First-principles data

## gas-phase proton-transfer reaction SiH₂Cl₂ + (CH₃)₃CNH₂ → SiH₂ClNHC(CH₃)₃ + HCl
transition-state theory with Eckart tunneling on PW6B95-D3(BJ)//ωB97X-D3(BJ) results
remark: the same calculation in ωB97M-V missed its lab check on rates
log10(k_∞/cm³ molecule⁻¹ s⁻¹) at 100 °C: -17.9
log10(k_∞/cm³ molecule⁻¹ s⁻¹) at 200 °C: -17.3
log10(k_∞/cm³ molecule⁻¹ s⁻¹) at 300 °C: -16.9
log10(k_∞/cm³ molecule⁻¹ s⁻¹) at 400 °C: -16.6

## silyl-transfer reaction HfF₄ + Si₂H₆ → Hf(SiH₃)F₃ + SiH₃F in the gas phase
transition-state theory with Eckart tunneling on PW6B95-D3(BJ)//ωB97X-D3(BJ) results
remark: not checked against measurements
log10(k_∞/cm³ molecule⁻¹ s⁻¹) at 100 °C: -31.8
log10(k_∞/cm³ molecule⁻¹ s⁻¹) at 200 °C: -28.0
log10(k_∞/cm³ molecule⁻¹ s⁻¹) at 300 °C: -25.5
log10(k_∞/cm³ molecule⁻¹ s⁻¹) at 400 °C: -23.7

## gas-phase oxidative addition RhCp(CO) + H2O → RhHCp(OH)(CO)
transition-state theory with Eckart tunneling on PBE0-D3(BJ)//ωB97X-D3(BJ) results
remark: the same calculation in ωB97M-V missed its lab check on rates; may be far slower at low pressure
log10(k_∞/cm³ molecule⁻¹ s⁻¹) at 100 °C: -15.8
log10(k_∞/cm³ molecule⁻¹ s⁻¹) at 200 °C: -15.4
log10(k_∞/cm³ molecule⁻¹ s⁻¹) at 300 °C: -15.1
log10(k_∞/cm³ molecule⁻¹ s⁻¹) at 400 °C: -14.9

## gas-phase proton-transfer reaction Al(CH₃)₃ + H₂O₂ → Al(CH₃)₂(OOH) + CH₄
transition-state theory with Eckart tunneling on ωB97M-V//ωB97X-D3(BJ) results
remark: this method missed its lab check on rates; overstated, as the saddle lies below the reactants
log10(k_∞/cm³ molecule⁻¹ s⁻¹) at 100 °C: -13.3
log10(k_∞/cm³ molecule⁻¹ s⁻¹) at 200 °C: -13.3
log10(k_∞/cm³ molecule⁻¹ s⁻¹) at 300 °C: -13.3
log10(k_∞/cm³ molecule⁻¹ s⁻¹) at 400 °C: -13.3

## the gas-phase protolysis Ir(EtCp)(chd) + CH3OH → Ir(CH3O)(chd) + EtCpH, EtCpH: 1-ethylcyclopentadiene, chd: 1,3-cyclohexadiene
transition-state theory with Eckart tunneling on PBE0-D3(BJ)//ωB97X-D3(BJ) results
remark: the same calculation in ωB97M-V missed its lab check on rates; part of the path wasn't followed, so the barrier may be higher
log10(k_∞/cm³ molecule⁻¹ s⁻¹) at 100 °C: -33.5
log10(k_∞/cm³ molecule⁻¹ s⁻¹) at 200 °C: -29.5
log10(k_∞/cm³ molecule⁻¹ s⁻¹) at 300 °C: -26.8
log10(k_∞/cm³ molecule⁻¹ s⁻¹) at 400 °C: -25.0

## gas-phase abstraction WH2Cp2 + H → WHCp2 + H2
transition-state theory with Eckart tunneling on PW6B95-D3(BJ)//ωB97X-D3(BJ) results
remark: not checked against measurements; in ωB97M-V at 300 °C it's limited by collisions, so only an upper bound; overstated, as the saddle lies below the reactants; strong spin-orbit coupling is left out
log10(k_∞/cm³ molecule⁻¹ s⁻¹) at 100 °C: -8.7
log10(k_∞/cm³ molecule⁻¹ s⁻¹) at 200 °C: -8.6
log10(k_∞/cm³ molecule⁻¹ s⁻¹) at 300 °C: -8.6
log10(k_∞/cm³ molecule⁻¹ s⁻¹) at 400 °C: -8.5

## gas-phase reaction Ru(cyclo[CHCHCHCHN])(EtCp) + Si(OH)(NH2)3 → Ru(cyclo[CHCHCHCHN])(OSi(NH2)3) + EtCpH, second reactant: a molecular model of a silanol on nitride; surface modeled: silicon nitride; EtCpH: 1-ethylcyclopentadiene
transition-state theory with Eckart tunneling on r2SCAN-D4//ωB97X-D3(BJ) results
remark: not checked against measurements; another of the model's groups binds in the highest saddle, which may lie too low; part of the path wasn't followed, so the barrier may be higher
log10(k_∞/cm³ molecule⁻¹ s⁻¹) at 100 °C: -37.1
log10(k_∞/cm³ molecule⁻¹ s⁻¹) at 200 °C: -32.9
log10(k_∞/cm³ molecule⁻¹ s⁻¹) at 300 °C: -30.1
log10(k_∞/cm³ molecule⁻¹ s⁻¹) at 400 °C: -28.2

## gas-phase insertion WH2Cp2 + SiCl2 → WH(SiHCl2)Cp2
transition-state theory with Eckart tunneling on r2SCAN-D4//ωB97X-D3(BJ) results
remark: the same calculation in ωB97M-V missed its lab check on rates; may be far slower at low pressure
log10(k_∞/cm³ molecule⁻¹ s⁻¹) at 100 °C: -17.3
log10(k_∞/cm³ molecule⁻¹ s⁻¹) at 200 °C: -16.9
log10(k_∞/cm³ molecule⁻¹ s⁻¹) at 300 °C: -16.6
log10(k_∞/cm³ molecule⁻¹ s⁻¹) at 400 °C: -16.3

## the gas-phase reaction HfCpCl3 + Si(OH)3(Si(OH)3) → Hf(Si(OH)3)CpCl2 + SiCl(OH)3, second reactant: a molecular model of an oxygen vacancy, which is an Si-Si bond; surface modeled: silica
transition-state theory with Eckart tunneling on ωB97M-V//ωB97X-D3(BJ) results
remark: not checked against measurements; another of the model's groups binds in the highest saddle, which may lie too low; a far lower saddle may exist
log10(k_∞/cm³ molecule⁻¹ s⁻¹) at 100 °C: -23.6
log10(k_∞/cm³ molecule⁻¹ s⁻¹) at 200 °C: -22.6
log10(k_∞/cm³ molecule⁻¹ s⁻¹) at 300 °C: -21.9
log10(k_∞/cm³ molecule⁻¹ s⁻¹) at 400 °C: -21.4

## gas-phase ligand exchange Nb((CH3)3CN)(N(CH3)2)3 + BH3 → NbH((CH3)3CN)(N(CH3)2)2 + BH2N(CH3)2
transition-state theory with Eckart tunneling on r2SCAN-D4//ωB97X-D3(BJ) results
remark: not checked against measurements; in ωB97M-V at 300 °C it's limited by collisions, so only an upper bound; overstated, as the saddle lies below the reactants; a second search found a slower path, over a saddle
log10(k_∞/cm³ molecule⁻¹ s⁻¹) at 100 °C: -9.2
log10(k_∞/cm³ molecule⁻¹ s⁻¹) at 200 °C: -9.2
log10(k_∞/cm³ molecule⁻¹ s⁻¹) at 300 °C: -9.1
log10(k_∞/cm³ molecule⁻¹ s⁻¹) at 400 °C: -9.1

## the gas-phase silylation Pt(CH3)2(CO)2 + SiH4 → Pt(SiH3)(CH3)(CO)2 + CH4
transition-state theory with Eckart tunneling on PW6B95-D3(BJ)//ωB97X-D3(BJ) results
remark: not checked against measurements
log10(k_∞/cm³ molecule⁻¹ s⁻¹) at 100 °C: -27.8
log10(k_∞/cm³ molecule⁻¹ s⁻¹) at 200 °C: -24.8
log10(k_∞/cm³ molecule⁻¹ s⁻¹) at 300 °C: -22.8
log10(k_∞/cm³ molecule⁻¹ s⁻¹) at 400 °C: -21.4

## gas-phase reaction Al(CH3CH(CH3)O)(CH3)2 + cyclo[OSiH2OSiH2OSiH2OSiH2] → Al(OSiH2OSiH2OSiH2OSiH2OCH(CH3)2)(CH3)2, second reactant: a molecular model of a siloxane ring of four Si; surface modeled: silica
transition-state theory with Eckart tunneling on r2SCAN-D4//ωB97X-D3(BJ) results
remark: not checked against measurements; overstated, as the saddle lies below the reactants
log10(k_∞/cm³ molecule⁻¹ s⁻¹) at 100 °C: -9.6
log10(k_∞/cm³ molecule⁻¹ s⁻¹) at 200 °C: -9.6
log10(k_∞/cm³ molecule⁻¹ s⁻¹) at 300 °C: -10.3
log10(k_∞/cm³ molecule⁻¹ s⁻¹) at 400 °C: -11.2

## ligand-exchange pathway from MoCl₄ + SiH₂I₂ to MoCl₃I + SiH₂ClI in the gas phase
transition-state theory with Eckart tunneling on ωB97M-V//ωB97X-D3(BJ) results
remark: not checked against measurements
log10(k_∞/cm³ molecule⁻¹ s⁻¹) at 100 °C: -24.4
log10(k_∞/cm³ molecule⁻¹ s⁻¹) at 200 °C: -22.4
log10(k_∞/cm³ molecule⁻¹ s⁻¹) at 300 °C: -21.1
log10(k_∞/cm³ molecule⁻¹ s⁻¹) at 400 °C: -20.1

## the gas-phase protolysis Rh(C2H4)2Cp + HI → Rh(C2H4)2I + CpH
transition-state theory with Eckart tunneling on PW6B95-D3(BJ)//ωB97X-D3(BJ) results
remark: the same calculation in ωB97M-V missed its lab check on rates
log10(k_∞/cm³ molecule⁻¹ s⁻¹) at 100 °C: -23.1
log10(k_∞/cm³ molecule⁻¹ s⁻¹) at 200 °C: -21.2
log10(k_∞/cm³ molecule⁻¹ s⁻¹) at 300 °C: -19.9
log10(k_∞/cm³ molecule⁻¹ s⁻¹) at 400 °C: -19.0

## ligand-exchange pathway from BBr₃ + BH₃ to BHBr₂ + BH₂Br in the gas phase
transition-state theory with Eckart tunneling on r2SCAN-D4//ωB97X-D3(BJ) results
remark: not checked against measurements; overstated, as the saddle lies below the reactants
log10(k_∞/cm³ molecule⁻¹ s⁻¹) at 100 °C: -10.8
log10(k_∞/cm³ molecule⁻¹ s⁻¹) at 200 °C: -11.2
log10(k_∞/cm³ molecule⁻¹ s⁻¹) at 300 °C: -11.4
log10(k_∞/cm³ molecule⁻¹ s⁻¹) at 400 °C: -11.6

## gas-phase proton-transfer reaction SiHCl₃ + CH₃OH → SiCl₃OCH₃ + H₂
transition-state theory with Eckart tunneling on PW6B95-D3(BJ)//ωB97X-D3(BJ) results
remark: the same calculation in ωB97M-V missed its lab check on rates
log10(k_∞/cm³ molecule⁻¹ s⁻¹) at 100 °C: -30.1
log10(k_∞/cm³ molecule⁻¹ s⁻¹) at 200 °C: -26.9
log10(k_∞/cm³ molecule⁻¹ s⁻¹) at 300 °C: -24.7
log10(k_∞/cm³ molecule⁻¹ s⁻¹) at 400 °C: -23.1

## gas-phase reaction HfCpCl3 + cyclo[NHSiH2NHSiH2] → Hf(NHSiH2NHSiH2(cyclo[CHCHCHCHCH]))Cl3, second reactant: a molecular model of a silazane ring of two Si; surface modeled: silicon nitride
transition-state theory with Eckart tunneling on PW6B95-D3(BJ)//ωB97X-D3(BJ) results
remark: not checked against measurements; another of the model's groups binds in the highest saddle, which may lie too low; a structure keeps a stray imaginary mode
log10(k_∞/cm³ molecule⁻¹ s⁻¹) at 100 °C: -27.3
log10(k_∞/cm³ molecule⁻¹ s⁻¹) at 200 °C: -25.0
log10(k_∞/cm³ molecule⁻¹ s⁻¹) at 300 °C: -23.5
log10(k_∞/cm³ molecule⁻¹ s⁻¹) at 400 °C: -22.5

## gas-phase reaction Si(CH3)3(NHSi(CH3)3) + Si(NH2)4 → Si(CH3)3(NHSi(NH2)3) + Si(CH3)3(NH2), second reactant: a molecular model of an amino group; surface modeled: silicon nitride
transition-state theory with Eckart tunneling on ωB97M-V//ωB97X-D3(BJ) results
remark: not checked against measurements
log10(k_∞/cm³ molecule⁻¹ s⁻¹) at 100 °C: -39.1
log10(k_∞/cm³ molecule⁻¹ s⁻¹) at 200 °C: -34.3
log10(k_∞/cm³ molecule⁻¹ s⁻¹) at 300 °C: -31.2
log10(k_∞/cm³ molecule⁻¹ s⁻¹) at 400 °C: -29.0

## the gas-phase silylation Ti(CH3)Cl3 + SiH4 → Ti(SiH3)(CH3)Cl2 + HCl
transition-state theory with Eckart tunneling on r2SCAN-D4//ωB97X-D3(BJ) results
remark: not checked against measurements
log10(k_∞/cm³ molecule⁻¹ s⁻¹) at 100 °C: -39.1
log10(k_∞/cm³ molecule⁻¹ s⁻¹) at 200 °C: -33.6
log10(k_∞/cm³ molecule⁻¹ s⁻¹) at 300 °C: -29.9
log10(k_∞/cm³ molecule⁻¹ s⁻¹) at 400 °C: -27.3

## silyl-transfer reaction GaF₃ + SiH₂Cl₂ → Ga(SiHCl₂)F₂ + HF in the gas phase
transition-state theory with Eckart tunneling on PW6B95-D3(BJ)//ωB97X-D3(BJ) results
remark: not checked against measurements
log10(k_∞/cm³ molecule⁻¹ s⁻¹) at 100 °C: -32.0
log10(k_∞/cm³ molecule⁻¹ s⁻¹) at 200 °C: -28.3
log10(k_∞/cm³ molecule⁻¹ s⁻¹) at 300 °C: -25.8
log10(k_∞/cm³ molecule⁻¹ s⁻¹) at 400 °C: -24.0

## gas-phase reaction Si(OCH3)3(CH2CH2CH3) + Si(NH2)4 → Si(NH2)3(NHSi(OCH3)2(CH2CH2CH3)) + CH3OH, second reactant: a molecular model of an amino group; surface modeled: silicon nitride
transition-state theory with Eckart tunneling on PBE0-D3(BJ)//ωB97X-D3(BJ) results
remark: not checked against measurements
log10(k_∞/cm³ molecule⁻¹ s⁻¹) at 100 °C: -30.4
log10(k_∞/cm³ molecule⁻¹ s⁻¹) at 200 °C: -27.5
log10(k_∞/cm³ molecule⁻¹ s⁻¹) at 300 °C: -25.6
log10(k_∞/cm³ molecule⁻¹ s⁻¹) at 400 °C: -24.2

## the gas-phase reaction HN(CH3)2 + cyclo[OSiH2OSiH2OSiH2OSiH2] → CH3N(CH3)SiH2OSiH2OSiH2OSiH2OH, second reactant: a molecular model of a siloxane ring of four Si; surface modeled: silica
transition-state theory with Eckart tunneling on r2SCAN-D4//ωB97X-D3(BJ) results
remark: not checked against measurements
log10(k_∞/cm³ molecule⁻¹ s⁻¹) at 100 °C: -27.2
log10(k_∞/cm³ molecule⁻¹ s⁻¹) at 200 °C: -24.7
log10(k_∞/cm³ molecule⁻¹ s⁻¹) at 300 °C: -23.0
log10(k_∞/cm³ molecule⁻¹ s⁻¹) at 400 °C: -21.7

## homogeneous gas reaction in which IrCl(CO)₂ oxidatively adds SiH₂Cl₂ to afford Ir(SiH₂Cl)Cl₂(CO)₂
transition-state theory with Eckart tunneling on PBE0-D3(BJ)//ωB97X-D3(BJ) results
remark: the same calculation in ωB97M-V missed its lab check on rates; overstated, as the saddle lies below the reactants; may be far slower at low pressure
log10(k_∞/cm³ molecule⁻¹ s⁻¹) at 100 °C: -10.8
log10(k_∞/cm³ molecule⁻¹ s⁻¹) at 200 °C: -11.8
log10(k_∞/cm³ molecule⁻¹ s⁻¹) at 300 °C: -12.5
log10(k_∞/cm³ molecule⁻¹ s⁻¹) at 400 °C: -12.9

## the gas-phase protolysis HfF4 + HI → HfF3I + HF
transition-state theory with Eckart tunneling on PW6B95-D3(BJ)//ωB97X-D3(BJ) results
remark: the same calculation in ωB97M-V missed its lab check on rates
log10(k_∞/cm³ molecule⁻¹ s⁻¹) at 100 °C: -17.3
log10(k_∞/cm³ molecule⁻¹ s⁻¹) at 200 °C: -16.3
log10(k_∞/cm³ molecule⁻¹ s⁻¹) at 300 °C: -15.7
log10(k_∞/cm³ molecule⁻¹ s⁻¹) at 400 °C: -15.2